Computed values

formula & space group & case & lab value & theory & remark & calculated energy gap [eV] \\
\hline
In2Al & C2/c & (001) surface, 8.9 Å film & - & HISS & - & 0.00 \\
WVTaSi$_6$ & Fmm2 & (010) surface, d$_{slab}$ = 15.8 Å & - & r2SCAN meta-GGA & - & 0.00 \\
BaAg2Al2 & P4/nmm & (100) surface, 4.6 Å film & - & HSEsol & - & 0.00 \\
Co$_2$TiZr$_2$Si$_3$ & Cmc2$_1$ & - & - & HSE06 hybrid DFT & - & 0.00 \\
SnFeMnTa & F$\bar{4}$3m & - & - & MS1 & - & 0.67 \\
CaAs & P$\bar{6}$2m & - & - & SCAN+rVV10 & doubtful: the gap is so narrow that the bands may be crossed or inverted & 0.06 \\
ordered Mg$_{0.25}$Hg$_{0.75}$S$_{0.75}$Se$_{0.25}$ & R3m & (11$\bar{2}$0) surface, d$_{slab}$ = 8.3 Å & - & HSE06 hybrid DFT & - & 1.90 \\
Hf4Se & I-42d & (100) surface, 8.2 Å film & - & HSE06 hybrid DFT & - & 0.00 \\
BaVN3 & Cmcm & (100) surface, 8.5 Å film & - & DFT (PBEsol) & - & 0.00 \\
CuNiZrSi$_2$ & I$\bar{4}$m2 & (100) surface, d$_{slab}$ = 7.4 Å & - & HISS+SOC & - & 0.00 \\
IrRuMnGe & F$\bar{4}$3m & (110) surface, d$_{slab}$ = 8.5 Å & - & r2SCAN meta-GGA & - & 0.00 \\
Cu$_2$Au$_4$Ba$_3$ & C2/m & (010) surface, d$_{slab}$ = 4.6 Å & - & optB88-vdW & - & 0.00 \\
CaRb$_2$Br$_4$ & C2/m & (100) surface, d$_{slab}$ = 12.2 Å & - & HISS & - & 5.73 \\
Ga$_2$PtRhCa & P4/nmm & (100) surface, d$_{slab}$ = 4.2 Å & - & r2SCAN+rVV10 & - & 0.00 \\
AlCuPt & P$\bar{3}$m1 & (11$\bar{2}$0) surface, d$_{slab}$ = 8.5 Å & - & HSE06 hybrid DFT & - & 0.00 \\
Rh4CoAl5 & P4/mmm & (101) surface, 11.6 Å film & - & DFT (PBEsol) & - & 0.00 \\
MnMg$_3$O$_4$ & I4/mmm & (100) surface, d$_{slab}$ = 6.4 Å & - & HSE06 hybrid DFT & not the ground state & 1.88 \\
MnMgRbCl$_6$ & C2 & - & - & MS1 & - & 1.05 \\
InCr$_2$Cl$_6$ & P$\bar{3}$1m & (11$\bar{2}$0) surface, d$_{slab}$ = 9.3 Å & - & HSE06 hybrid DFT & doubtful: the gap is so narrow that the bands may be crossed or inverted & 0.09 \\
Pt$_3$YAs & I4mm & - & - & HSE06 hybrid DFT & - & 0.00 \\
Zn$_2$Pt$_3$V & - & (110) slab, approximately 8 Å in thickness, {110}-oriented in the parent tetragonal frame, palladium in place of the outermost platinum & - & r2SCAN meta-GGA & - & 0.00 \\
SnCdK$_2$S$_4$ & I$\bar{4}$ & (100) surface, d$_{slab}$ = 14.5 Å & bulk SnCdK2S4 (monoclinic): band gap 2.2 eV & HSE06 hybrid DFT & - & 2.88 \\
SnTmMg & I4/mmm & - & - & DFT (PBEsol) & - & 0.00 \\
CuAg$_9$ & P2/m & - & - & HSE06 hybrid DFT & - & 0.00 \\
Cu$_3$W$_4$YO$_{12}$ & Im$\bar{3}$ & - & - & HSE03 & - & 0.00 \\
MoW$_3$Nb & Fmm2 & (010) surface, d$_{slab}$ = 9.0 Å & - & HSE06 hybrid DFT & - & 0.00 \\
Al$_4$Ni$_2$RhIr & P4/mmm & (110) surface, d$_{slab}$ = 8.3 Å & - & HSE06 hybrid DFT & - & 0.00 \\
Rh5AgIn4 & P4/mmm & (110) surface, 9.0 Å film & - & DFT (PBEsol) & - & 0.00 \\
GeBi$_2$Se$_4$ & R$\bar{3}$m & freestanding sheet, 1 layer thick & - & TASK & - & 1.54 \\
2H-CuAlO2 & P63/mmc & (10-10) surface, 7.4 Å film & - & N12-SX & - & 2.80 \\
PdCo$_3$ & - & (0001) slab, film thickness ~8 Å & - & HSE06 hybrid DFT & - & 0.00 \\
Co$_3$RbO$_6$ & - & (010) slab, film thickness ~13 Å, plane indexed on the ordered lattice & - & HSE12 & - & 0.00 \\